crystal & space group & functional & remark & result \\
\hline
FrNa$_2$AsO$_4$ & I$\bar{4}$2m, no. 121 & r2SCAN+D3(BJ) & without LO-TO splitting & highest-frequency Γ mode without LO–TO splitting 794 cm⁻¹ \\
Sr$_2$MgSe$_3$ & Immm, no. 71 & LAK & - & E$_{onset}$ (α = 10 μm⁻¹) 3.864 eV; reflectance R at λ = 589 nm 16.40 %; index of refraction at 589 nm 2.361; optical constant k at λ = 589 nm 0.000; index of refraction at 193 nm 2.562; optical constant k at λ = 193 nm 1.613 \\
YInSe$_2$ & R3m, no. 160 & BEEF-vdW & - & reciprocal of the direction-averaged inverse hole effective mass 0.271 m₀ \\
Y$_2$SbO$_2$ & I4/mmm, no. 139 & r2SCAN meta-GGA & - & density 5.613 g/cc; mean NN distance 2.476 Å; lattice parameter a 3.842 Å; unit-cell edge length c 13.29 Å; average distance from the Y site to its 4 nearest neighbors 2.219 Å \\